## Li4Pt [I4/m]
r²SCAN results
density: 5.08 g/cm^3
energy above the convex hull of competing phases: 12 meV/atom
energy of cohesion: 2.75 eV atom⁻¹
density of states at the Fermi energy: 0.25 per eV per atom

## Sr2OBr2 [Ibam]
r²SCAN results
density: 4.24 g/cm^3
energy above the convex hull of competing phases: 7 meV/atom
energy of cohesion: 4.50 eV atom⁻¹

## Ba9Bi4C6H6Te4I5F17 [P3]
rev-vdW-DF2 results
density: 5.38 g/cm^3
energy above the convex hull of competing phases: 26 meV/atom

## Sr3DyMn2O8 [Amm2]
r²SCAN results
density: 6.18 g/cm^3
energy above the convex hull of competing phases: 26 meV/atom
density of states at the Fermi energy: 0.06 per eV per atom

## CuAuO3 [Cc]
r²SCAN results
density: 8.88 g/cm^3
energy above the convex hull of competing phases: 62 meV/atom
energy of cohesion: 3.50 eV atom⁻¹

## CaGeO3 [R-3]
r²SCAN results
density: 4.60 g/cm^3
energy above the convex hull of competing phases: 76 meV/atom
energy of cohesion: 5.33 eV atom⁻¹
experiment: CaGeO3 (perovskite, Pnma): density 5.17 g/cm³

## SrPb2 [Pnma]
r²SCAN results
density: 7.90 g/cm^3
energy above the convex hull of competing phases: 24 meV/atom
energy of cohesion: 3.00 eV atom⁻¹
density of states at the Fermi energy: 0.02 per eV per atom

## BeZrO3 [R-3c]
r²SCAN results
density: 4.63 g/cm^3
energy above the convex hull of competing phases: 145 meV/atom

## CaPdO2 [C2/m]
r²SCAN results
density: 5.65 g/cm^3
energy above the convex hull of competing phases: 107 meV/atom
energy of cohesion: 4.83 eV atom⁻¹

## La3BiTe2 [P-3m1]
r2SCAN+rVV10 results
density: 7.03 g/cm^3
energy above the convex hull of competing phases: 7 meV/atom
energy of cohesion: 5.02 eV atom⁻¹
density of states at the Fermi energy: 0.48 per eV per atom

## C15 LaMg2 [Fd-3m]
r²SCAN results
density: 3.67 g/cm^3
energy above the convex hull of competing phases: -7 meV/atom
energy of cohesion: 2.60 eV atom⁻¹
density of states at the Fermi energy: 0.74 per eV per atom
experiment: density 3.677 g/cm³

## PtRhTe3 [P63mc]
r2SCAN+D3 results
density: 9.96 g/cm^3
energy above the convex hull of competing phases: 81 meV/atom
density of states at the Fermi energy: 0.41 per eV per atom

## Sb2Se [P-3m1]
rev-vdW-DF2 results
density: 6.15 g/cm^3
energy above the convex hull of competing phases: 5 meV/atom
density of states at the Fermi energy: 0.06 per eV per atom

## Pb7Bi4Se13 [C2/m]
r2SCAN+rVV10 results
density: 7.87 g/cm^3
energy above the convex hull of competing phases: 6 meV/atom
energy of cohesion: 3.36 eV atom⁻¹
experiment: density 8.06 g/cm³ (monoclinic, single crystal, 100 K, X-ray density)

## GaAlSiO4 [P63]
r²SCAN results
density: 3.11 g/cm^3
energy of cohesion: 5.78 eV atom⁻¹

## Be2(NH3)B2N2F4 [P3]
r2SCAN+rVV10 results
density: 1.83 g/cm^3
energy above the convex hull of competing phases: 24 meV/atom
energy of cohesion: 5.23 eV atom⁻¹

## TaBO4 [I41/amd]
r²SCAN results
density: 8.00 g/cm^3
energy above the convex hull of competing phases: -68 meV/atom
energy of cohesion: 7.18 eV atom⁻¹
experiment: density 7.86 g/cm³ (behierite)

## Ti3Ta2V4WO20 [Cmm2]
r2SCAN+U results
density: 6.23 g/cm^3
energy above the convex hull of competing phases: 8 meV/atom

## AlRhO3 [R3c]
r²SCAN results
density: 6.18 g/cm^3
energy above the convex hull of competing phases: 45 meV/atom
energy of cohesion: 5.59 eV atom⁻¹

## TlCd4O4 [I4/m]
GGA-PBEsol results
density: 8.60 g/cm^3
energy above the convex hull of competing phases: 134 meV/atom
density of states at the Fermi energy: 0.21 per eV per atom

## TcGe [Pnma]
r²SCAN results
density: 9.35 g/cm^3
energy above the convex hull of competing phases: 82 meV/atom
energy of cohesion: 5.16 eV atom⁻¹
density of states at the Fermi energy: 0.53 per eV per atom

## NiTiTe2 [P-3m1], no spin
r²SCAN results
density: 7.47 g/cm^3
energy of cohesion: 3.95 eV atom⁻¹
density of states at the Fermi energy: 0.362 per eV per atom

## PdAg3H [P4/mmm]
r²SCAN results
density: 10.19 g/cm^3
energy above the convex hull of competing phases: 46 meV/atom
density of states at the Fermi energy: 0.15 per eV per atom

## Cs4Hg3Zn3Ge2Se12 [C2/c]
r²SCAN results
density: 5.33 g/cm^3
energy above the convex hull of competing phases: 14 meV/atom
energy of cohesion: 2.75 eV atom⁻¹

## CoTi2NbS6 [R-3]
r²SCAN results
density: 4.23 g/cm^3
energy above the convex hull of competing phases: 41 meV/atom
energy of cohesion: 5.12 eV atom⁻¹
density of states at the Fermi energy: 0.40 per eV per atom

## Zr3Al3C [Fd-3m]
r²SCAN results
density: 5.12 g/cm^3
energy above the convex hull of competing phases: 79 meV/atom
energy of cohesion: 5.70 eV atom⁻¹
density of states at the Fermi energy: 0.76 per eV per atom

## TiTa2W3Ru3Sn [P4/nmm]
r²SCAN results
density: 14.48 g/cm^3
energy of cohesion: 6.90 eV atom⁻¹
density of states at the Fermi energy: 0.618 per eV per atom

## Na4Ga3Ge3O12Cl [P-43n]
r²SCAN results
density: 3.27 g/cm^3
energy above the convex hull of competing phases: -11 meV/atom
energy of cohesion: 4.61 eV atom⁻¹

## Ge4NbN7 [F-43m]
r²SCAN results
density: 5.18 g/cm^3
energy above the convex hull of competing phases: 189 meV/atom
energy of cohesion: 4.80 eV atom⁻¹

## ScSbTe [P4/nmm]
r2SCAN+rVV10 results
density: 6.45 g/cm^3
energy above the convex hull of competing phases: 53 meV/atom
energy of cohesion: 4.17 eV atom⁻¹
density of states at the Fermi energy: 0.17 per eV per atom

## CsHgSb [C2/m]
r2SCAN+rVV10 results
density: 5.62 g/cm^3
energy above the convex hull of competing phases: 107 meV/atom
energy of cohesion: 1.80 eV atom⁻¹

## Mg2HfB6 [P6/mmm]
r2SCAN+rVV10 results
density: 5.54 g/cm^3
energy above the convex hull of competing phases: 25 meV/atom
energy of cohesion: 5.81 eV atom⁻¹
density of states at the Fermi energy: 0.18 per eV per atom